Computed values

crystal & symmetry & case & theory & result \\
\hline
Immm RbO(001) on Fd-3m MgSc2S4(110) & - & - & r2SCAN+rVV10 & work of separation 1.02 J/m²; shortest distance across 1.96 Å; interface dipole -2.92 eV \\
Mn2Fe3Si & P63/mmc, no. 194 & partner: Zn(0001) & r²SCAN & work of adhesion to Zn(0001) by r2SCAN 3.60 J/m² \\
SnSe(100) (Pnma) with a BaGeO3(001) overlayer & - & - & r2SCAN+rVV10 & work of separation 0.522 J/m²; shortest distance across 2.39 Å; interface dipole -1.37 eV \\
GeBi2Te4 on antimonene & - & - & r2SCAN+rVV10 with HSE06 band edges & electron barrier from the lower sheet into the upper -1.25 eV \\